Calculated properties

| formula | symmetry | system | theory | remark | surface energy per unit area [J/m²] |
|---|---|---|---|---|---|
| orthorhombic ordered Ge₀.₅Si₀.₅O₂ | Pmn2₁, #31 | (100) facet, 4.2 Å slab | PBE+D3(BJ) | doubtful: it includes the strain energy of another functional's geometry | 2.41 |